Simulation summary

Task: estimate the HSE06 ΔSCF on r2SCAN+rVV10 geometries result for a surface Zn atom (bonded to 4 O; 2.6 Å below the adsorbate-free surface's top heavy atom) beside intact adsorbed pyridine on amorphous InGaZnO4 surface with OH at an areal density of 6.9 nm⁻² (coverage 0.86 per nm²) (remark: its lab check passed, but had no case like this; one small patch, and a learned potential made the glass; the surface is metastable, as it has a lower form; its calibration, in a metal, may not carry over; a bond of the surface opens).
Answer: E_B(Zn 2p3/2) (adsorbate-free surface E_vac = 0, calibrated to one experimental line) 1025.87 eV